Simulation summary

When MgB$_2$GeO$_6$ (R$\bar{3}$) is calculated with LDA, the ΔE$_f$ is -2.6 eV/atom. When Sc$_2$ZrTaN$_4$ (P2/m) is calculated with RPA@r2SCAN, the ΔE$_f$ is -1.8 eV/atom. We ran PBEsol on TaMoAsP (Imm2) and found that its electronic density of states near the Fermi level (within about 0.2 eV) is 0.381 states/eV per atom and its average band velocity magnitude at E$_F$ is 4.846 10⁵ m/s. We ran r²SCAN on AgFe2SbTe4 (Aem2) (+2.4% biaxial strain in the (001) plane, other dimensions held) (remark: doubtful: it relaxed to a cell whose proportions differ from the given one's by over 8%) and found that its magnetization M is 0.0 μB/atom. We ran PBEsol on CoNi$_3$SiGe (P$\bar{6}$m2) and found that its reflectance at 589 nm is 49.65 %, its 589 nm refractive index is 2.400, its Im(ñ) at 589 nm is 2.740, its 193 nm refractive index is 2.149 and its Im(ñ) at 193 nm is 2.430. We ran PBEsol on NbMo2O6 (P42/mnm) (-3% biaxial strain in the (100) plane) and found that its theoretical electronic band gap is 0.0 eV. We ran PBEsol on HfNb$_2$WC$_3$ (R3m) and found that its theoretical electronic band gap is 0.0 eV. We ran rigid-ion Morse (force field) on K2NiF4-type Ba$_2$ZrO$_4$ (+3% uniaxial strain along [001], other dimensions held) and found that its E(ε) − E(0) is 8.260 meV atom⁻¹ and its uniaxial stress (tension positive) is 4.852 GPa. When HfSn$_3$TeS$_7$ (Pm) is calculated with LDA, the electronic density of states near the Fermi level (within about 0.4 eV) is 0.127 states/eV per atom. When YMn2PbSi (I4mm, #107) is calculated with LDA (remark: not the ground state), the ΔE$_f$ is -0.2 eV/atom. When ordered Al$_{0.8}$Ga$_{0.2}$N (I$\bar{4}$) is calculated with r²SCAN, the density is 3.878 g/cm3, the average nearest-neighbor distance is 1.895 Å, the a-axis lattice constant is 6.947 Å, the c is 4.395 Å and the average nearest-neighbor distance at the 4-coordinate N site is 1.903 Å. When LuZnPO (R-3m) (-1.2% uniaxial strain along [0001]) is calculated with HSE06, the strain averaged over the two transverse directions is 0.244 %. When Sr$_2$Co$_2$In (Immm) (spins ferromagnetic) is calculated with r²SCAN, the ΔE$_f$ is 0.1 eV/atom. When LiLuNiPb (F$\bar{4}$3m) (+1.5% biaxial strain in the (001) plane, other dimensions held) is calculated with LDA (remark: doubtful: the gap is so narrow that the bands may be inverted), the hole effective mass m$_h$* harmonically averaged over directions is 0.216 m0. When orthorhombic LiVPO$_5$ is calculated with r²SCAN, the ΔE$_f$ is -2.6 eV/atom. When PtAu2Ag4 (Cmmm) (on the lattice of PtAu2Cu4) is calculated with PBEsol, the electronic density of states near the Fermi level (within about 0.2 eV) is 0.271 states/eV per atom. When V$_4$ZnAlC$_2$ (P$\bar{6}$m2) (+3% uniaxial strain along [1-100], other dimensions held) is calculated with HISS, the theoretical electronic band gap is 0.0 eV. We ran AM05 on Mg4Zn3CdSe8 (C2) (+1.5% uniaxial strain along [001]) and found that its theoretical minimum direct band gap is 1.912 eV. We ran r2SCAN+rVV10 on C6H9N5Pd (P-1) (at 4 GPa) (remark: doubtful) and found that its hole effective mass m$_h$* harmonically averaged over directions is 2.476 m0. We ran BLYP on Sb$_2$RuFeO$_6$ (Cm) and found that its electronic density of states near the Fermi level (within about 0.2 eV) is 0.572 states/eV per atom, its spin polarisation of the electronic states near the Fermi level is -35.51 % and its largest local spin magnetic moment μ$_{spin}$ is 3.844 μB. When Y$_2$Ag$_2$Cd$_3$ (C2/m) (on the lattice of Y2Ag2Al3) is calculated with HSE06, the theoretical electronic band gap is 0.0 eV. We ran GAM on ordered Si$_{0.5}$Ge$_{0.4}$Sn$_{0.1}$ (Imm2) and found that its ΔE$_f$ is 0.1 eV/atom. When WCo3 (Pm-3n) (no spin) is calculated with PBEsol, the theoretical electronic band gap is 0.0 eV. We ran r²SCAN on Nb$_2$Co$_2$GeSi (Pmc2$_1$) and found that its density is 8.261 g/cm3, its average nearest-neighbor distance is 2.405 Å, its a-axis lattice constant is 3.677 Å, its unit cell dimension b is 7.059 Å, its c is 6.263 Å and its average nearest-neighbor distance at the 4-coordinate Co site is 2.335 Å.